1. Sr6AsN2Cl3 in C2/m: r2SCAN+rVV10 principal EFG component V_zz at the As site 3.89 ×10²¹ V/m², asymmetry parameter η of the As EFG tensor 0.01, modulus of the arsenic nuclear quadrupole coupling e²Qq/h 29.3 MHz, highest-frequency As NQR line 14.6 MHz, principal EFG component V_zz at the N site 1.16 ×10²¹ V/m², asymmetry parameter η of the N EFG tensor 0.01
2. RhSe2 in Pnnm: r²SCAN principal EFG component V_zz at the Rh site 4.58 ×10²¹ V/m², asymmetry parameter η of the Rh EFG tensor 0.62, principal EFG component V_zz at the Se site 19.6 ×10²¹ V/m², asymmetry parameter η of the Se EFG tensor 0.41
3. YHfCu4 in P4/mmm: r²SCAN principal EFG component V_zz at the Y site -0.56 ×10²¹ V/m², asymmetry parameter η of the Y EFG tensor 0.00, principal EFG component V_zz at the Hf site 4.95 ×10²¹ V/m², asymmetry parameter η of the Hf EFG tensor 0.00, modulus of the hafnium nuclear quadrupole coupling e²Qq/h 404 MHz, highest-frequency Hf NQR line 86.5 MHz
4. Ti5VRh4 intermetallic in P4/mmm: r²SCAN principal EFG component V_zz at the V site 4.95 ×10²¹ V/m², asymmetry parameter η of the V EFG tensor 0.03, modulus of the vanadium nuclear quadrupole coupling e²Qq/h 6.23 MHz, highest-frequency V NQR line 1.33 MHz